First-principles data

am-InGaZnO<sub>4</sub>, O atom (bonded to 1 In, 2 Ga and 1 Zn; 3.01 Å from the defect) at interstitial H (charge +1; as a hydroxyl; nearest metals Ga at 2.4 Å, Ga at 2.7 Å, Zn at 2.7 Å, Ga at 2.8 Å and Ga at 3.2 Å) by DFT (r2SCAN) (remark: such values missed their lab check; a learned potential made the glass; includes a lasting rearrangement of the glass) => NQCC C_Q for ¹⁷O -2.81 MHz, asymmetry parameter of the nuclear quadrupole interaction 0.58
gas-phase dissociative ionization e⁻ + AlMeCl2 → AlMeCl⁺ + Cl + 2 e⁻ by CCSD(T)//ωB97X-D3(BJ) (remark: not checked against measurements) => E<sub>th</sub> (thermochemical, 0 K) 12.06 eV
gas-phase dissociative ionization e⁻ + IMe → C5H7N2 (SMILES [CH2]n1[c-][n+](C)cc1) + H⁺ + 2 e⁻, parent molecule: 1,3-dimethylimidazol-2-ylidene by ωB97M-V//ωB97X-D3(BJ) => E<sub>th</sub> (thermochemical, 0 K) 17.49 eV
fragmentation of a free MoH molecule into Mo⁺ + H⁻ by inelastic electron scattering by PBE0-D3(BJ)//ωB97X-D3(BJ) (remark: not checked against measurements) => E<sub>th</sub> (thermochemical, 0 K) 8.87 eV
reaction 3 IrCl(CO)3(g) + 13/4 Si2H6(g) → Ir3Si5(s) + 3/2 SiCl2(g) + 9 CO(g) + 39/4 H2(g) by rev-vdW-DF2 (remark: this method missed its lab check, putting depositions too far uphill) => electronic contribution to the reaction energy -0.67 eV, reaction free energy at 200 °C with each gas at 1 bar -9.37 eV, reaction free energy at 300 °C with each gas at 1 bar -11.00 eV, reaction free energy at 400 °C with each gas at 1 bar -12.62 eV
Ni at the Σ5 (310)[001] symmetric tilt grain boundary in fcc Cu, solute in place of Cu, solute density per area 4.95 nm⁻² by DFT (r2SCAN) (remark: the solute's site lies off the boundary plane) => min. Ni-Cu interatomic distance, d<sub>min</sub> 2.42 Å, Q<sub>Bader</sub> of solute Ni -0.07 e, segregation-induced normal expansion of the grain boundary, relative to the undecorated boundary -0.03 Å
non-crystalline Si<sub>3</sub>N<sub>4</sub> with 4.3 surface NH<sub>2</sub> and 4.3 surface NH per square nanometer, reaction [C2F3O2]* + Ru(EtCp)2 → EtCp* + [C2F3O2]Ru(EtCp) (Ru(EtCp)2 = bis(ethylcyclopentadienyl)ruthenium) at a full inhibitor layer of CF3COOH (bound by CF3COOH + NH2* → C2O2F3* + NH3; 3.4 per nm²), cell footprint 1.16 nm² by rev-vdW-DF2//r2SCAN+rVV10 (remark: not checked against measurements; a structure isn't fully relaxed; from a constrained structure, not a true saddle; its edge-sharing tetrahedra may be unusually reactive; one patch of a glass that a learned potential made; other bonds change too; the slab has a lower form) => apparent activation energy relative to the separated reactants 5.20 eV, ΔE‡ (from the adsorbed state) 5.77 eV
gas-phase reaction Ti(SiH3)(NMe2)3 → Ti(NMe2)3 + SiH3 by a collision-limit estimate on CCSD(T)//PBE0-D3(BJ) (remark: not checked against measurements) => log10 of the upper limit to the high-pressure-limit rate constant (s⁻¹) at 200 °C -9.8, log10 of the upper limit to the high-pressure-limit rate constant (s⁻¹) at 300 °C -4.9, log10 of the upper limit to the high-pressure-limit rate constant (s⁻¹) at 400 °C -1.5
bare (100) face of Si with tilted dimers in p(2×2) periodicity, one impact of a neutral 50 eV Ar atom, incident at 55° from the normal, on a line that passes 0.80 Å from Si at the top and 1.31 Å from Si 1.4 Å below the top, slab at 0 K, depths below the host's highest atom, negative above it by r2SCAN molecular dynamics (remark: one trajectory, not a mean) => distance from the impinging particle to its closest neighbor after 0.8 fs of simulation time 3.75 Å, distance from the impinging particle to its closest neighbor after 5 fs of simulation time 3.11 Å, distance from the impinging particle to its closest neighbor after 9.2 fs of simulation time 2.50 Å, distance from the impinging particle to its closest neighbor after 13.5 fs of simulation time 1.92 Å, distance from the impinging particle to its closest neighbor after 18 fs of simulation time 1.49 Å, distance from the impinging particle to its closest neighbor after 19 fs of simulation time 1.45 Å
gas-phase DI channel e⁻ + AlCl₂Br → 2e⁻ + AlClBr⁺ + Cl by B2GP-PLYP-D3(BJ)//ωB97X-D3(BJ) (remark: not checked against measurements) => E<sub>th</sub> (thermochemical, 0 K) 12.51 eV
amorphous In-Ga-Zn oxide (In:Ga:Zn = 10:1:1), In atom (bonded to 6 O at 2.08 to 2.40 Å), defect-free, quenched sample 2 by r2SCAN with semicore states (remark: such values missed their lab check, which had only other elements; a learned potential made the glass; the sign means little, as η is near 1) => ¹¹⁵In quadrupolar coupling constant C_Q -289 MHz
IrAl (space group Pm-3m), free-standing 1.84 nm diameter [110] nanowire, 84 atoms per repeat, as Al42Ir42, 300 K, current along the wire by DFT (r2SCAN) (remark: not checked against measurements; the k-mesh may miscount a channel) => ballistic Landauer conductance 11.2 G₀, ballistic conductance normalised to cross-sectional area 0.327 ×10¹⁵ S/m², ballistic conductance per unit area relative to bulk 1.07, σ/σ<sub>bulk</sub> (same constant τ) 0.524
pre-reaction complex of the gas-phase ligand exchange SiCl(CH<sub>3</sub>)<sub>3</sub> + BH<sub>3</sub> → SiH(CH<sub>3</sub>)<sub>3</sub> + BH<sub>2</sub>Cl, singlet state by ωB97X-D3(BJ) => d(B–Cl) for the bond formed by the reaction 2.23 Å, B-Cl MBO (bond formed on reaction) 0.42
bare TiSi<sub>2</sub>(001) in the C54 phase, H2O adsorbed on a full inhibitor layer of (dimethylamino)trimethylsilane (bound by SiMe3(NMe2) → SiC3H9* + C2H6N*; 1.3 per nm²), supercell area 1.57 nm², p<sub>gas</sub> = 10 Pa by transition-state theory on r2SCAN+rVV10 (remark: this method missed its lab check on layers' densities and losses; the slab has a lower form) => base-10 logarithm of the equilibrium fractional coverage of the intact adsorbate at 250 °C, without reactions -5.2
C on Se's site in free-standing monolayer SnSe (puckered) by r2SCAN+rVV10 (remark: not checked against measurements) => formation energy when neutral (from graphite and solid Se) 4.60 eV
cation-deficient wurtzite GaN with 4.17% of cation sites vacant to compensate Hf on 12.5% of cation sites, stress-free, one Ga<sub>40</sub>Hf<sub>6</sub>N<sub>48</sub> SQS, most favourable unconstrained ferroelectric reversal path identified in a cell of 48 f.u. by DFT (LDA) (remark: not checked against measurements) => ferroelectric switching barrier 87.8 meV per formula unit
Si-doped monoclinic Hf<sub>0.5</sub>Zr<sub>0.5</sub>O<sub>2</sub> (P21/c) with 6.25% of cation sites substituted, epitaxially strained to the (111) plane of the polar phase at -2% biaxial strain, in its own lowest-energy orientation, single Hf<sub>15</sub>Zr<sub>15</sub>Si<sub>2</sub>O<sub>64</sub> SQS by HSE06 on r2SCAN+rVV10 geometries (remark: not checked against measurements; the monoclinic phase is strongly distorted) => energy difference from the polar Pca2_1 film, E − E<sub>film</sub>(Pca2_1) -52.1 meV per formula unit
CoH(PF<sub>3</sub>)<sub>2</sub>* → CoH(PF<sub>3</sub>)* + PF<sub>3</sub>* on Si-terminated CoSi<sub>2</sub>(111) by r2SCAN+rVV10//rev-vdW-DF2 (remark: the same calculation in rev-vdW-DF2 missed its lab check) => activation energy from the adsorbed reactant 0.72 eV
4H-CSi, chromium-for-silicon substitution, 4H polytype, charge 0, spin 1, on the quasi-cubic site of Si, about C3v symmetry, nucleus: Si with 4 C at 1.88 to 1.89 Å, 5.07 Å from the atom with the most spin by hybrid DFT (HSE06) (remark: the isotropic part lacks core polarization) => Fermi-contact hyperfine coupling a for silicon-29 1.04 MHz, ²⁹Si dipolar hyperfine coupling T (A∥ = a<sub>iso</sub> + 2T) -0.08 MHz
NiSiZr (space group #62), r2SCAN-optimized geometry with lattice parameters b < a < c by DFT (PBEsol) => ballistic conductance per unit area across the (001) plane 0.0960 ×10¹⁵ S/m², ballistic conductance per unit area across the (100) plane 0.0763 ×10¹⁵ S/m², ballistic conductance per unit area across the (010) plane 0.102 ×10¹⁵ S/m², ballistic conductance per unit area across the (110) plane 0.0979 ×10¹⁵ S/m², ballistic conductance per unit area across the (101) plane 0.0915 ×10¹⁵ S/m², ballistic conductance per unit area across the (011) plane 0.101 ×10¹⁵ S/m²
rock salt Al0.67Sc0.33N with Ti on 4.17% of the cation sites and C on 4.17% of the anion sites, stress-free, one quasi-random Al30Sc16Ti2C2N46 cell by DFT (r2SCAN) (remark: the same calculation in HSE06 missed its lab check) => calculated band gap E<sub>g</sub> (counting any defect levels) 1.2 eV
CoCl2(10-14) with one added CoCl2 unit, reaction Co* + pyridine(g) → Co(py)* (py = pyridine) at the added Co atom (originally bonded to 4 Cl), 1.49 nm² cell by RPBE//r2SCAN+rVV10 (remark: not checked against measurements; its electronic state is in doubt) => reaction energy ΔE for taking up the ligand -1.00 eV
ZnO (wurtzite, [V_O] = 2.08% of O sites, uncompensated), no applied stress, Zn<sub>48</sub>O<sub>47</sub> supercell, polarity inversion in 48 f.u. via the lowest-energy unconstrained route found by DFT (PBEsol) (remark: not checked against measurements) => ferroelectric switching barrier 57.0 meV per formula unit
clean TiN(100) versus amorphous SiO<sub>2</sub> with a surface OH density of 4.1 per nm², initial uptake of RuO4 after the inhibitor butylphosphonic acid (100 Pa; a full layer wherever it stays), precursor pressure of 10 Pa by transition-state theory on optB88-vdW//r2SCAN+rVV10 (no better than guessing on published processes) (remark: r2SCAN+rVV10 missed its lab check on sticking probabilities; first steps on ideal surfaces, not a film's selectivity; one patch of a glass that a learned potential made; the slab has a lower form; this approach missed its lab check on selectivity; uptake on TiN(100) is rough) => log₁₀ of the uptake-rate ratio of TiN(100) to SiO<sub>2</sub> at 150 °C -2.9, log₁₀ of the uptake-rate ratio of TiN(100) to SiO<sub>2</sub> at 250 °C -2.6, log₁₀ of the uptake-rate ratio of TiN(100) to SiO<sub>2</sub> at 350 °C -1.7
SiO<sub>2</sub>-covered Si(001), Si atom (bonded to 3 O at 1.60 to 1.61 Å and 1 Cl at 2.02 Å; bonded to the added Cl; 3.8 Å into the amorphous SiO2 from the interface) at an O dangling bond (backed by one Si) with Cl in place of the O (charge 0; 4.0 Å into the amorphous SiO2 from the interface) in a stack by r2SCAN ΔSCF on HSE06 geometries (remark: atoms' shifts narrowly missed their lab check; one small model of the interface; the frozen core made Si's shifts 12% too large in test molecules; includes this model's interface dipole) => binding-energy shift of the Si 2p photoemission line from its mean position in the defect-free Si interior 4.15 eV
tungsten atom replacing rhodium at the Σ3 [1-10](112) symmetric tilt grain boundary in RhAl of CsCl type, A = 0.87 nm² per solute by RPBE (remark: not checked against measurements) => Rice-Wang strengthening energy per solute atom (positive = strengthening, negative = embrittling), solute left at its as-cleaved site 1.33 eV
aqueous conversion of [Zr(C2H4NO2)(OH)3(H2O)] (distorted octahedral, singlet, ligand bound by 1 amine N and 1 carboxyl O) to [Zr(C2H5NO2)(OH)4(H2O)] (octahedral, singlet, ligand bound by 1 carboxyl O, protonated at amine N), balanced by liquid water; ligand, in any protonation state: glycinate by ωB97M-V/SMD//B3LYP-D4 with no outer waters (remark: not checked against measurements) => change in standard Gibbs free energy at 25 °C 21.9 kJ/mol
indium zinc oxide (amorphous, 1 In per 1 Zn), Zn atom (bonded to 4 O at 1.91 to 2.06 Å), quenched sample no. 4, free of defects by LAK on r2SCAN geometries (remark: such values missed their lab check; a learned potential made the glass) => ⁶⁷Zn quadrupolar coupling constant C_Q 22.8 MHz
Bi_i in CDO (SiCOH), CH3/Si = 2/3, net charge 0, mean of the cells by DFT (r2SCAN) (remark: the glass is a bond-switching model) => Q<sub>Bader</sub>(Bi) at the saddle point of the migration path 0.17 e, transition-state total magnetic moment for migration 2 μ_B, distance between Bi and the closest neighboring atom in the activated state of migration 2.48 Å, deformation energy of the glass at the diffusion transition state 0.92 eV
alpha-quartz O<sub>2</sub>Si (space group #154), platinum-for-silicon substitution, charge +1, spin 1/2, about C2 symmetry, nucleus: O with 1 Si at 1.68 Å and 1 Pt at 1.83 Å, 1.83 Å from the atom with the most spin, mean of 2 alike by r2SCAN on HSE06 geometries (remark: the ground state is unsure; in a test radical the isotropic part was over 25% off the all-electron value) => ¹⁷O Fermi contact term -2.94 MHz, axial component of the ¹⁷O hyperfine tensor, (A∥ − A<sub>iso</sub>)/2 -20.9 MHz
hydroxylated m-HfO<sub>2</sub>(-111) slab with 2.3 singly coordinated and 2.3 bridge-bonded OH groups per nm² of surface, surface O atom (bonded to 2 H and Hf; donating an H bond to Cl; 0.2 Å above the adsorbate-free surface's top heavy atom) beside intact adsorbed BCl3, adsorbed at a surface density of 0.76 × 10¹⁴ per cm² by HSE06 ΔSCF on r2SCAN+rVV10 geometries (remark: its lab check passed, but had no case like this; a bond of the surface opens) => O 1s core-electron binding energy (CEBE) from the adsorbate-free substrate's vacuum level on a scale anchored to one measured line 539.40 eV, O 1s BE shift from the substrate signal 4.20 eV
the gas-phase abstraction MoO2I2 + SiCl3 → MoO2I + SiCl3I by r2SCAN-D4//ωB97X-D3(BJ) (remark: the same calculation in ωB97M-V missed its lab check on transition metals' reaction enthalpies) => H(products) − H(reactants) at 298 K 6.1 kJ/mol